{"formula": "tetragonal TiAl (110)/cubic BaO (100) junction", "xc": "r2SCAN+rVV10", "remark": "this method failed a lab check: work of separation", "interfacial work of separation [J m⁻²]": 1.57}
{"formula": "tetragonal SrWO4 (101)/rhombohedral KLuS2 (0001) junction, lattice match 2", "xc": "r2SCAN+rVV10", "interfacial work of separation [J m⁻²]": 0.782, "d_min (film–substrate) [angstrom]": 2.53, "interfacial dipole energy [eV]": 1.63}
{"formula": "trigonal Ta2C (0001)/β-Zr2N2S (0001) junction", "xc": "r2SCAN+rVV10", "remark": "this method failed a lab check: work of separation", "interfacial work of separation [J m⁻²]": 3.64}
{"formula": "Fm-3m Al(100) on P-4m2 InGaP2(001) [zincblende (100)], fit 3", "xc": "r2SCAN+rVV10", "remark": "this method failed a lab check: work of separation", "interfacial work of separation [J m⁻²]": 1.22}
{"formula": "wurtzite-kesterite Ag2ZnSiS4 (010)/tetragonal CuInS2 (101) junction", "xc": "r2SCAN+rVV10", "interfacial work of separation [J m⁻²]": 0.573, "d_min (film–substrate) [angstrom]": 2.30, "interfacial dipole energy [eV]": -0.373}
{"formula": "I4/mmm Ba3In2O6(001) on Fdd2 Sr3P4(100)", "xc": "r2SCAN+rVV10", "interfacial work of separation [J m⁻²]": 0.599, "d_min (film–substrate) [angstrom]": 1.66, "interfacial dipole energy [eV]": -0.495}
{"formula": "Pmmn Cu3Al(100) on Pm-3m LaPb3(110)", "xc": "r2SCAN+rVV10", "interfacial work of separation [J m⁻²]": 1.85, "d_min (film–substrate) [angstrom]": 2.66, "ΔΦ (Cu3Al relative to LaPb3) [eV]": 1.66}
{"formula": "body-centered cubic Li (100)/cubic AuZn (110) junction, lattice match 2", "xc": "r2SCAN+rVV10", "interfacial work of separation [J m⁻²]": 1.95, "d_min (film–substrate) [angstrom]": 2.53, "ΔΦ (Li relative to AuZn) [eV]": -1.83}
{"formula": "NaCl-type ErAs (100)/orthorhombic GeSe (001) junction", "xc": "r2SCAN+rVV10", "remark": "this method failed a lab check: work of separation", "interfacial work of separation [J m⁻²]": 0.434}
{"formula": "B2 HoHg (111)/rhombohedral NiTiO3 (0001) junction", "xc": "r2SCAN+rVV10", "remark": "this method failed a lab check: work of separation", "interfacial work of separation [J m⁻²]": 3.79}
{"formula": "body-centered cubic Nb (110)/orthorhombic TaVO5 (100) junction", "xc": "r2SCAN+rVV10", "remark": "this method failed a lab check: work of separation", "interfacial work of separation [J m⁻²]": 2.46}
{"formula": "cubic ErSb (100)/tetragonal CuAl2 (211) junction", "xc": "r2SCAN+rVV10", "interfacial work of separation [J m⁻²]": 1.30, "d_min (film–substrate) [angstrom]": 2.59, "ΔΦ (ErSb relative to CuAl2) [eV]": -0.146}
{"formula": "P-6m2 WC(10-11) on Fm-3m TiN(100), fit 2", "xc": "r2SCAN+rVV10", "interfacial work of separation [J m⁻²]": 2.66, "d_min (film–substrate) [angstrom]": 2.16, "ΔΦ (WC relative to TiN) [eV]": 1.30}
{"formula": "hexagonal CaAgP (10-10)/trigonal MgCl2 (0001) junction", "xc": "r2SCAN+rVV10", "interfacial work of separation [J m⁻²]": 0.256, "d_min (film–substrate) [angstrom]": 3.09, "interfacial dipole energy [eV]": 0.670}
{"formula": "Pm-3m NbO(100) on Pm-3m YPt3(100)", "xc": "r2SCAN+rVV10", "interfacial work of separation [J m⁻²]": 5.39, "d_min (film–substrate) [angstrom]": 2.66, "ΔΦ (NbO relative to YPt3) [eV]": -2.33}
{"formula": "anosovite-type Ta3N5 (110)/hexagonal AlN (11-20) junction", "xc": "r2SCAN+rVV10", "interfacial work of separation [J m⁻²]": 2.04, "d_min (film–substrate) [angstrom]": 1.86, "interfacial dipole energy [eV]": -0.184}